initially clean α-Al$_2$O$_3$(1$\bar{1}$02) slab in which 0.8 oxygen atoms per nm² have each been exchanged for 2 F, surface area of 1.22 nm² per cell / r2SCAN+rVV10 / Q$_{Bader}$ (mean) of added F bound to 3 Al -0.92 e / mean length of the F-Al bonds formed by added F with Al coordination number 3 2.006 Å
GaN(10$\bar{1}$0):OH,H (one OH per top Ga, one H per top N) with 1.0 OH nm⁻² → Br, surface area of 0.99 nm² per cell / r2SCAN+rVV10 / Q$_{Bader}$ (mean) of added Br bound to 1 Ga -0.57 e / mean length of the Br-Ga bonds formed by added Br with Ga coordination number 1 2.344 Å
initially bare monoclinic WO3(001), after adsorbing 2.8 HBr per nm², 1.08 nm² cell / r2SCAN+rVV10 / Q$_{Bader}$ (mean) of added H bound to 1 O 0.62 e / mean length of the H-O bonds formed by added H with O coordination number 1 0.988 Å
initially bare hexagonal La2O3(0001), after adsorbing 5.8 HCl per nm², 1.20 nm² cell / r2SCAN+rVV10 (remark: a rebuilt layer, which a real surface needn't reach) / Q$_{Bader}$ (mean) of added H bound to 1 O 0.58 e / mean length of the H-O bonds formed by added H with O coordination number 1 0.976 Å
initially unpassivated 4H-SiC(11$\bar{2}$0) with 11.2 nm⁻² adsorbed F, surface area of 1.07 nm² per cell / r2SCAN+rVV10 (remark: a rebuilt layer, which a real surface needn't reach) / Q$_{Bader}$ (mean) of added F bound to 1 Si -0.86 e / mean length of the F-Si bonds formed by added F with Si coordination number 1 1.586 Å
Ge(100) 2×1 with each dimer OH-capped on one atom and H-capped on the other, the OH-capped atoms all on the same side of the row, and 0.8 F per nm² substituted for OH, surface area of 1.28 nm² per cell / r2SCAN+rVV10 / Q$_{Bader}$ (mean) of added F bound to 1 Ge -0.73 e / mean length of the F-Ge bonds formed by added F with Ge coordination number 1 1.763 Å